## Al(CH3CH(CH2)CH3)F2 adspecies on the Al-terminated (10-11) surface of Ni2Al3
detailed balance with unit sticking on RPBE//rev-vdW-DF2 results
remark: the same calculation in rev-vdW-DF2 missed its lab check on binding energies
log10 of the desorption rate constant in s⁻¹ (200 °C): 1.2
log10 of the desorption rate constant in s⁻¹ (300 °C): 4.1
log10 of the desorption rate constant in s⁻¹ (400 °C): 6.1

## adsorbed cyclo-C(CO)CHCHCHCH on the (111) surface of platinum
detailed balance with unit sticking on optB88-vdW//rev-vdW-DF2 results
remark: the same calculation in rev-vdW-DF2 missed its lab check on binding energies
log10 of the desorption rate constant in s⁻¹ (200 °C): -12.4
log10 of the desorption rate constant in s⁻¹ (300 °C): -6.9
log10 of the desorption rate constant in s⁻¹ (400 °C): -3.0

## HMe-amd adsorbed on Al/Ru-terminated RuAl(110), HMe-amd: N,N'-dimethylacetamidine
detailed balance with unit sticking on optB88-vdW//rev-vdW-DF2 results
remark: the same calculation in rev-vdW-DF2 missed its lab check on binding energies
log10 of the desorption rate constant in s⁻¹ (200 °C): -1.0
log10 of the desorption rate constant in s⁻¹ (300 °C): 2.7
log10 of the desorption rate constant in s⁻¹ (400 °C): 5.2

## Al(CH3CH(CH2)CH3)2(Me-amd) adsorbed on Al/Cu-terminated θ-CuAl2(101), Me-amd: N,N'-dimethylacetamidinate
detailed balance with unit sticking on rev-vdW-DF2 results
remark: this method missed its lab check on binding energies
log10 of the desorption rate constant in s⁻¹ (200 °C): 3.9
log10 of the desorption rate constant in s⁻¹ (300 °C): 6.7
log10 of the desorption rate constant in s⁻¹ (400 °C): 8.7

## CH3CH(CH3)NCCH2 adsorbed on Al/Cu-terminated η2-CuAl(001) (axes b < c < a)
detailed balance with unit sticking on rev-vdW-DF2 results
remark: this method missed its lab check on binding energies
log10 of the desorption rate constant in s⁻¹ (200 °C): -8.8
log10 of the desorption rate constant in s⁻¹ (300 °C): -3.9
log10 of the desorption rate constant in s⁻¹ (400 °C): -0.5

## Ir(MeCp)(cod) adsorbed on Ir(100), cod: 1,5-cyclooctadiene
detailed balance with unit sticking on optB88-vdW//rev-vdW-DF2 results
remark: the same calculation in rev-vdW-DF2 missed its lab check on binding energies
log10 of the desorption rate constant in s⁻¹ (200 °C): 0.0
log10 of the desorption rate constant in s⁻¹ (300 °C): 3.1
log10 of the desorption rate constant in s⁻¹ (400 °C): 5.2

## CH3Br adsorbed on Mo/Si-terminated tetragonal MoSi2(110)
detailed balance with unit sticking on r2SCAN+rVV10//rev-vdW-DF2 results
remark: the same calculation in rev-vdW-DF2 missed its lab check on binding energies
log10 of the desorption rate constant in s⁻¹ (200 °C): 6.5
log10 of the desorption rate constant in s⁻¹ (300 °C): 8.0
log10 of the desorption rate constant in s⁻¹ (400 °C): 8.9